Simulation summary

formula & symmetry & method & static index of refraction (electronic only) & optical dielectric constant & refractive index at a wavelength of 589 nm & Abbe number & threshold energy for direct absorption of 1 per micrometer [eV] & calculated absorption onset energy minus bandgap [eV] \\
\hline
cubic MnCaCs$_{2}$Cl$_{6}$ & Fm$\bar{3}$m & r²SCAN+U+rVV10 shifted to the HSE06 gap & 1.71 & 2.94 & 1.74 & 46 & 6.43 & 0.68 \\